## CSe2 [Pa-3], at 1 GPa
LDA results
atomic volume: 24.1 Å³/atom

## Al$_{6}$Si$_{5}$ [R$\bar{3}$c]
HSE06 results
calculated band gap: 1.03 eV

## HP1-S$_{2}$Si, -3.6% uniaxial strain along [001]
BEEF-vdW results
effective mass of electrons: 0.90 m_e

## MgMn$_{3}$SeTe$_{3}$ [Amm2], on the lattice of MgZn3SeTe3
GAM results
maximum local spin moment: 4.455 μ_B

## CaCu$_{2}$O$_{3}$ [Cmmm]
MACE-MPA-0 (machine-learned potential) results
atomic volume: 12.2 Å³/atom

## BaB6 [Pm-3m]
GGA-PBEsol results
bulk modulus B: 151 GPa

## ClEu$_{2}$H$_{3}$ [P$\bar{3}$m1]
PBEsol+SOC results
magnetic moment per atom: 2.32 Bohr magnetons per atom

## Cr$_{2}$Mo$_{4}$Nb$_{3}$ [P$\bar{3}$m1], on the lattice of Nb3W2Mo4
GGA-PBEsol results
bulk modulus B: 185 GPa

## Hg4STe3 [R3m]
GGA-PBEsol results
formation energy per atom: -0.12 eV atom⁻¹

## CuTl5 [P4/mmm]
r²SCAN results
calculated band gap: 0.00 eV

## Ca$_{3}$NP$_{2}$Y [Immm]
r²SCAN results
calculated density: 3.036 g/cm³
⟨d$_{NN}$⟩: 2.535 Å
lattice parameter a: 4.564 Å
length of lattice vector b: 4.596 Å
lattice constant c: 14.87 Å
avg. NN distance at the Y site (2 neighbors): 2.298 Å

## BaH$_{5}$RhSr [Imm2], -2.4% uniaxial strain along [100]
MS2 results
calculated smallest direct gap: 0.820 eV

## LaMnRuSi$_{2}$ [I$\bar{4}$m2]
GGA-PBEsol results
remark: without LO-TO splitting
maximum zone-center phonon frequency (no LO-TO splitting): 373 cm^-1

## MoRu [R$\bar{3}$m]
GGA-PBEsol results
atomic volume: 14.4 Å³/atom

## BrH$_{3}$LiN [P2$_{1}$]
LDA results
effective mass of electrons: 0.43 m_e

## AgGaSe$_{2}$ [Cm]
HSE06 results
remark: doubtful: it includes the strain energy of another functional's geometry
energy relative to the I$\bar{4}$2d ordering: 153.9 meV/atom